Computed values

Compound, Space group, System, Functional, Remark, Result, experimental value
Zr4GeO10, "R-3m, rhombohedral", -, rigid-ion Morse (force field), -, minimum optical phonon frequency ω_min at the Γ point (imaginary modes negative) -164.6 cm-1, -
Ta2VC3, "P-6, hexagonal", -, vdW-DF-cx, -, minimum optical phonon frequency ω_min at the Γ point (imaginary modes negative) 115.3 cm-1, -
wurtzite ZnS, -, under biaxial strain of +1% in the (0001) plane, PBE, -, minimum optical phonon frequency ω_min at the Γ point (imaginary modes negative) 67.46 cm-1; ε∞ (isotropic average) 5.853, unstrained ZnS (phase not stated): electronic permittivity = 5
Al4P2AsSb, Pmm2, -2% biaxial strain in the (010) plane, r2SCAN, -, minimum optical phonon frequency ω_min at the Γ point (imaginary modes negative) 75.30 cm-1, -
TiRuIrAl, "P4mm, tetragonal", pressurized to 9 GPa, PET-OMat-S+D3(BJ) (machine-learned potential), -, minimum optical phonon frequency ω_min at the Γ point (imaginary modes negative) 156.8 cm-1, -
Hf3Sn3N8, "R-3m, rhombohedral", -, PET-OMat-S (machine-learned potential), -, minimum optical phonon frequency ω_min at the Γ point (imaginary modes negative) 77.97 cm-1, -
Hg3SeTe2, "P3m1, trigonal", -, PBEsol, -, minimum optical phonon frequency ω_min at the Γ point (imaginary modes negative) 17.70 cm-1, -
Ti4AgCu3, "Amm2, orthorhombic", -, EAM (force field), doubtful: it relaxed to a cell whose proportions differ from the given one's by over 8%, minimum optical phonon frequency ω_min at the Γ point (imaginary modes negative) 73.69 cm-1, -
ZnPbPAs, P3m1, -, MACE-MPA-0 (machine-learned potential), -, minimum optical phonon frequency ω_min at the Γ point (imaginary modes negative) 48.97 cm-1, -
RuCuAl4, P4/nmm, -1% biaxial strain in the (001) plane, PET-OMat-S (machine-learned potential), -, minimum optical phonon frequency ω_min at the Γ point (imaginary modes negative) 42.20 cm-1, -
BN, P-6m2, -, LDA, -, minimum optical phonon frequency ω_min at the Γ point (imaginary modes negative) 55.35 cm-1, -
MgAl3, "Cmmm, orthorhombic", under biaxial strain of +3% in the (001) plane, PBEsol, -, minimum optical phonon frequency ω_min at the Γ point (imaginary modes negative) 84.59 cm-1, -
Ge3Si, "P3m1, trigonal", under biaxial strain of -0.75% in the (0001) plane, r2SCAN, -, minimum optical phonon frequency ω_min at the Γ point (imaginary modes negative) 52.52 cm-1, -
Pb5SSe4, "I4/mmm, tetragonal", -, MACE-MPA-0 (machine-learned potential), -, minimum optical phonon frequency ω_min at the Γ point (imaginary modes negative) -51.23 cm-1, -
LaGa3B4O12, R32, -, SevenNet-l3i5 (machine-learned potential), -, minimum optical phonon frequency ω_min at the Γ point (imaginary modes negative) 31.08 cm-1, -
CdHgSeTe, "P3m1, trigonal", -, MACE-MPA-0 (machine-learned potential), -, minimum optical phonon frequency ω_min at the Γ point (imaginary modes negative) 21.71 cm-1, -